the reaction Mo((CH3)3CN)2(N(CH3)2)2* → Mo((CH3)3CN)2(CH3NCH2)(N(CH3)2)* + H* on Mo(321) was studied in harmonic transition-state theory on r2SCAN+rVV10//rev-vdW-DF2 (remark: the same calculation in rev-vdW-DF2 missed its lab check on barriers; only an estimate, as no saddle converged; further bonds break past the saddle), where its log10 of the forward rate constant in s⁻¹ (200 °C) equals 9.2, its log10 of the forward rate constant in s⁻¹ (300 °C) equals 9.8, its log10 of the forward rate constant in s⁻¹ (400 °C) equals 10.2, its log10 of the backward rate constant in s⁻¹ (300 °C, per site at unit coverages) equals -4.9 and its log10 of the reaction probability per collision from the gas (300 °C) equals 0.0.
the reaction Ru(PhEt)(chd)* → Ru(chd)* + PhEt* on Ru(0001) precovered with 0.6 PhEt per nm² (1.59 nm² cell, PhEt: ethylbenzene, chd: 1,3-cyclohexadiene) was studied in harmonic transition-state theory on rev-vdW-DF2 (remark: this method missed its lab check on clean surfaces' barriers; DFT didn't follow the whole path; may be too fast, as any rise to the separated fragments isn't counted), where its log10 of the forward rate constant in s⁻¹ (200 °C) equals 2.7, its log10 of the forward rate constant in s⁻¹ (300 °C) equals 4.4 and its log10 of the forward rate constant in s⁻¹ (400 °C) equals 5.6.
Within harmonic transition-state theory on rev-vdW-DF2, the reaction Rh(acac)(CO)2* → Rh(acac)(CO)* + CO* on Rh(111) precovered with 1.3 acac per nm² (1.57 nm² cell, acac: acetylacetonate) (remark: this method missed its lab check on clean surfaces' barriers; may be too fast, as any rise to the separated fragments isn't counted) is found to have a log10 of the forward rate constant in s⁻¹ (200 °C) of 8.6, a log10 of the forward rate constant in s⁻¹ (300 °C) of 9.5, a log10 of the forward rate constant in s⁻¹ (400 °C) of 10.1 and a log10 of the reaction probability per collision from the gas (300 °C, if the layer doesn't block it) of 0.0.